Crystal	Space group	Case	Functional	Remark	Result
m-zirconia	-	Si-Ta pair (Si_Zr–Ta_Zr), charge-state-specific ground-state geometry	HSE06	its two charges lie on unlike sites or axes; not checked against measurements	trap level E_t − E_v (+1/-1) 4.76 eV; pressure dependence of the (+1/-1) level above E_V, d(E_T − E_V)/dP 26 meV/GPa; pressure coefficient of the energy separation from the (+1/-1) level up to the CBM -30 meV/GPa
HZO	No. 7	Mg-vacancy pair (Mg_Hf–Vac_O), O position, neighbour shell 2 Hf + 1 Zr averaging 2.11 Å, spin moment 1 μB at q = +1, 0 μB at q = 0	HSE06	one charge is never the lowest (negative U); the host itself traps this carrier about as well	trap level E_t − E_v (+1/0) 0.73 eV; trap depth E_c − E_t (+1/0) 4.89 eV
zinc-blende GaAs	F-43m	S on As's site next to a vacancy of Ga, in its lowest form at each charge	HSE06	-	trap level E_t − E_v (-1/-2) 0.50 eV; pressure dependence of the (-1/-2) level above E_V, d(E_T − E_V)/dP -10 meV/GPa; pressure coefficient of the energy separation from the (-1/-2) level up to the CBM 127 meV/GPa
monoclinic hafnium oxide	-	Nb-Si pair (Nb_Hf–Si_Hf), spin state with total moment 1 μB for defect charge +2 and 0 μB for defect charge +1	DD-r2SCAN	the same atoms are lower as another defect; the host itself traps this carrier about as well	trap level E_t − E_v (+2/+1) 0.93 eV; trap depth E_c − E_t (+2/+1) 5.65 eV
wurtzite gallium nitride	-	vacancy-F pair (Vac_Ga–F_i), spin state with total moment 2 μB for defect charge 0 and 1 μB for defect charge -1	HISS	the same atoms are lower as another defect; the spin is unsure; this method missed its lab check	trap level E_t − E_v (0/-1) 2.03 eV; trap depth E_c − E_t (0/-1) 2.03 eV
tetragonal InAlP2	No. 115	Co substitutional on Al (Co_Al)	r2SCAN with HSE06 band edges	less sure for a partly filled d or f shell; this method missed its lab check	trap level E_t − E_v (0/-1) 0.52 eV; trap depth E_c − E_t (0/-1) 1.74 eV
rutile germanium dioxide	-	vanadium substitutional on Ge	G0W0@r2SCAN + r2SCAN relaxation energies	less sure for a partly filled d or f shell; the host's gap may be too narrow; not converged with the cell's size; not checked against measurements	trap level E_t − E_v (+1/0) 1.38 eV
α-SnO	P4/nmm	Ta on Sn's site	DD-RSH-CAM + a hydrogenic model with r2SCAN's band mass	an unsure finite-size correction; spin-orbit coupling matters here, and is left out; less sure for a partly filled d or f shell; the host's gap may be too wide; this method missed its lab check	trap level E_t − E_v (+1/0) 0.55 eV
cubic MgZn3Se4	No. 215	Ru interstitial (Ru_i), ordered alloy	HSE06	a lower state may be missing; less sure for a partly filled d or f shell; the host's gap may be too narrow; this method missed its lab check	trap level E_t − E_v (+2/+1) 1.06 eV; trap depth E_c − E_t (+2/+1) 1.58 eV; trap level E_t − E_v (+1/0) 1.78 eV; trap depth E_c − E_t (+1/0) 0.86 eV
wurtzite aluminum nitride	-	Ta substitutional on Al (Ta_Al), spin state with total moment 0 μB for defect charge +2 and 1 μB for defect charge +1	HISS	this method missed its lab check	trap level E_t − E_v (+2/+1) 3.74 eV; trap depth E_c − E_t (+2/+1) 2.88 eV
cubic Zn4SeS3	No. 215	Sb substitutional on S (Sb_S), ordered alloy	HSE06	a charge may not be stable; the host's gap may be too narrow; not checked against measurements	trap level E_t − E_v (+2/+1) 0.27 eV; trap depth E_c − E_t (+2/+1) 2.76 eV
wurtzite BeO	P63mc	Pb on Be's site	HSE06	spin-orbit coupling matters here, and is left out; the host's gap may be too narrow	trap level E_t − E_v (+2/+1) 2.88 eV; trap depth E_c − E_t (+2/+1) 6.68 eV; trap level E_t − E_v (+1/0) 3.66 eV; trap depth E_c − E_t (+1/0) 5.91 eV; trap level E_t − E_v (0/-1) 7.89 eV; trap depth E_c − E_t (0/-1) 1.67 eV
monoclinic GaAl7N8	No. 8	Pt substitutional on Ga (Pt_Ga), ordered alloy	G0W0@r2SCAN + r2SCAN relaxation energies	spin-orbit coupling matters here, and is left out; less sure for a partly filled d or f shell; an unsure finite-size correction; the host's gap may be too narrow; not converged with the cell's size; not checked against measurements	trap level E_t − E_v (-2/-3) 4.57 eV
4H-SiC	P63mc	B on C's site next to Mg on Si's site, on the quasi-cubic site of C and the quasi-cubic site of Si, net spin 0 μB at charge -1 and 1 μB at charge -2, in a metastable form at charge -1	HISS	this method missed its lab check	trap level E_t − E_v (-1/-2) 2.08 eV; trap depth E_c − E_t (-1/-2) 1.60 eV
rhombohedral perovskite lanthanum aluminate	-	N substitutional on O (N_O)	HSE06	r2SCAN misplaces the host's 4f levels; the host's gap may be too narrow; not checked against measurements	trap level E_t − E_v (+3/0) 1.38 eV; trap depth E_c − E_t (+3/0) 4.10 eV; trap level E_t − E_v (0/-1) 1.95 eV; trap depth E_c − E_t (0/-1) 3.53 eV
cristobalite-like GeSe2	I-42d	interstitial W	HSE06	a lower state may be missing; spin-orbit coupling matters here, and is left out; less sure for a partly filled d or f shell; a charge may not be stable; the host's gap may be too narrow; this method missed its lab check	trap level E_t − E_v (-3/-4) 2.23 eV; trap depth E_c − E_t (-3/-4) 0.21 eV
diamond cubic Si	Fd-3m	Sb on Si's site next to Te on Si's site, net spin 0 μB at charge +3 and 1 μB at charge +2	DD-r2SCAN	the pair isn't bound at some charges	trap level E_t − E_v (+3/+2) 0.00 eV; trap depth E_c − E_t (+3/+2) 1.15 eV
tetragonal rutile tin dioxide	-	P substitutional on O (P_O), spin state with total moment 0 μB for defect charge +7 and 1 μB for defect charge +6, metastable form of the defect at charge +6	HISS	it has rearranged away from the named sites; one charge is never the lowest (negative U); an unsure charge correction; this method missed its lab check	trap level E_t − E_v (+7/+6) 2.23 eV; trap depth E_c − E_t (+7/+6) 1.82 eV
Ni on Mo's site beside a vacancy of S in free-standing monolayer 2H-MoS2	-	-	HSE06	such values missed their lab check	trap level E_t − E_v (-1/-2) 2.59 eV; trap depth E_c − E_t (-1/-2) -0.37 eV; (-1/-2) charge transition level relative to the vacuum level -3.78 eV
tetragonal MgZnSe2	No. 115	Ta interstitial (Ta_i), ordered alloy	HSE06	a lower state may be missing; spin-orbit coupling matters here, and is left out; less sure for a partly filled d or f shell; the host's gap may be too narrow; this method missed its lab check	trap level E_t − E_v (+3/+2) 0.60 eV; trap depth E_c − E_t (+3/+2) 2.34 eV; trap level E_t − E_v (+2/+1) 2.16 eV; trap depth E_c − E_t (+2/+1) 0.78 eV; trap level E_t − E_v (+1/0) 2.76 eV; trap depth E_c − E_t (+1/0) 0.18 eV
C-type scandium oxide	-	P substitutional on O (P_O)	r2SCAN with HSE06 band edges	an unsure finite-size correction; the host's gap may be too narrow; this method missed its lab check	trap level E_t − E_v (+7/+5) 1.11 eV; trap depth E_c − E_t (+7/+5) 4.58 eV
cubic GaAl3P4	No. 215	Cu substitutional on Al (Cu_Al), ordered alloy	r2SCAN with HSE06 band edges	less sure for a partly filled d or f shell; this method missed its lab check	trap level E_t − E_v (+1/0) 0.19 eV; trap depth E_c − E_t (+1/0) 2.11 eV
CuAu-type InGaAs2	-	Sn-vacancy pair (Sn_In–Vac_In), atomically ordered alloy, global-minimum geometry for each charge state q	r²SCAN	one charge would lose its carrier to a band; not checked against measurements	trap level E_t − E_v (-1/-2) 0.32 eV; pressure dependence of the (-1/-2) level above E_V, d(E_T − E_V)/dP 4 meV/GPa; pressure coefficient of the energy separation from the (-1/-2) level up to the CBM 92 meV/GPa
stibnite antimony trisulfide	-	Mg substitutional on Sb (Mg_Sb), at the 4c position, 6 × S at ⟨d⟩ = 2.84 Å	r2SCAN+rVV10 with HSE06 band edges	this method missed its lab check	trap level E_t − E_v (+1/-1) 0.49 eV; trap depth E_c − E_t (+1/-1) 1.33 eV